SevenNet-0 (machine-learned potential) predicts that a (001)-oriented surface of HfGe2 [No. 63] (film thickness 5.6 Å) has a γ_surf of 1.25 J m⁻².

PBE predicts that a (11-20)-oriented surface of NaLaOSe [No. 160] (film thickness 10.0 Å) has a γ_surf of 0.39 J m⁻².

PBEsol gives the (110) surface of B2 CoFe [Pm-3m] (7.9 Å film) a γ_surf of 2.67 J m⁻².

PBE predicts that a (11-20)-oriented surface of ZrTiInN [No. 187] (film thickness 6.4 Å) has a γ_surf of 1.58 J m⁻².

PBE gives a (111)-oriented surface of LaIn3 [No. 221] (film thickness 11.1 Å) a γ_surf of 0.69 J m⁻².

LDA gives a (11-20)-oriented surface of InGaAlSb3 [No. 156] (film thickness 8.9 Å) (remark: doubtful: it includes the strain energy of another functional's geometry) a γ_surf of 0.61 J m⁻².

PET-OMAD-S (machine-learned potential) gives a (010)-oriented surface of MoP2 [No. 36] (film thickness 22.3 Å) a γ_surf of 1.45 J m⁻².

LDA gives a (101)-oriented surface of Ta2Si [No. 140] (film thickness 3.9 Å) a γ_surf of 2.80 J m⁻².

PBE predicts that a (100)-oriented surface of Hf2GaSi [No. 31] (film thickness 5.6 Å) (remark: doubtful: it includes the strain energy of another functional's geometry) has a γ_surf of 1.86 J m⁻².

PBE gives the (010) surface of TiGeO4 [Cmmm] (6.5 Å film) a γ_surf of 0.57 J m⁻².

LDA predicts that a (010)-oriented surface of CdHgZnTe3 [No. 44] (film thickness 9.2 Å) (remark: doubtful: it includes the strain energy of another functional's geometry) has a γ_surf of 0.32 J m⁻².

PBEsol gives a (100)-oriented surface of CaC2-type LaC2 (film thickness 3.9 Å) a γ_surf of 1.01 J m⁻².

PBEsol predicts that a (010)-oriented surface of GaAl2P3 [No. 44] (film thickness 5.8 Å) has a γ_surf of 1.08 J m⁻².

rev-vdW-DF2 predicts that the (100) surface of TiNbP2 [Imm2] (8.3 Å film) (remark: doubtful: it includes the strain energy of another functional's geometry) has a γ_surf of 2.67 J m⁻².

PBE gives a (11-20)-oriented surface of Hg2AsI [No. 160] (film thickness 4.5 Å) (remark: doubtful: it includes the strain energy of another functional's geometry) a γ_surf of 0.13 J m⁻².

PET-OMat-S (machine-learned potential) predicts that a (110)-oriented surface of L10 NiFe [No. 123] (film thickness 5.2 Å) has a γ_surf of 2.49 J m⁻².

SevenNet-0 (machine-learned potential) gives a (111)-oriented surface of fluorite-type NiSi2 (film thickness 12.5 Å) a γ_surf of 0.76 J m⁻².

PET-MAD-S 1.6 (machine-learned potential) gives a (010)-oriented surface of W2MoGe3Si3 [No. 8] (film thickness 4.6 Å) a γ_surf of 1.86 J m⁻².

PBEsol gives a (11-20)-oriented surface of In2AlNP2 [No. 156] (film thickness 5.8 Å) a γ_surf of 0.82 J m⁻².

PBE+D3 gives a (100)-oriented surface of Mg5Zn2O7 [No. 12] (film thickness 9.4 Å) (remark: doubtful: it includes the strain energy of another functional's geometry) a γ_surf of 1.67 J m⁻².

PBEsol predicts that the (100) surface of Th2S3-type Ti2O3 [Pnma] (7.8 Å film) has a γ_surf of 1.07 J m⁻².

PBE gives a (100)-oriented surface of γ-MoNi3 (film thickness 4.1 Å) (remark: doubtful: it includes the strain energy of another functional's geometry) a γ_surf of 2.16 J m⁻².

PBEsol gives a (010)-oriented surface of TiVO4 [No. 65] (film thickness 9.8 Å) a γ_surf of 0.53 J m⁻².

PBE+D3(BJ) predicts that a (110)-oriented surface of Al3PN2 [No. 36] (film thickness 15.1 Å) (remark: doubtful: it includes the strain energy of another functional's geometry) has a γ_surf of 1.58 J m⁻².

PBE gives a (10-10)-oriented surface of HfZr2N3 [No. 164] (film thickness 5.6 Å) a γ_surf of 2.45 J m⁻².

PET-OMat-S (machine-learned potential) gives a (100)-oriented surface of PdNi [No. 59] (film thickness 9.4 Å) a γ_surf of 1.78 J m⁻².

PET-OMat-S+D3(BJ) (machine-learned potential) gives the (110) surface of zinc-blende CdTe [F-43m] (7.0 Å film) a γ_surf of 0.38 J m⁻².

PET-MAD-S 1.6 (machine-learned potential) predicts that the (001) surface of α-ZrSi [Pnma] (5.3 Å film) has a γ_surf of 2.30 J m⁻².

r2SCAN gives a (100)-oriented surface of In2AlSb3 [No. 119] (film thickness 9.1 Å) a γ_surf of 0.50 J m⁻².

PBEsol gives the (11-20) surface of Sn2CGe [P3m1] (3.9 Å film) (remark: doubtful: it includes the strain energy of another functional's geometry) a γ_surf of 0.46 J m⁻².

PBEsol+D3(BJ) gives the (010) surface of SnSiO4 [Cmmm] (9.8 Å film) (remark: doubtful: it includes the strain energy of another functional's geometry) a γ_surf of 1.69 J m⁻².

PBEsol predicts that the (110) surface of B2 NiMn [Pm-3m] (4.1 Å film) has a γ_surf of 2.04 J m⁻².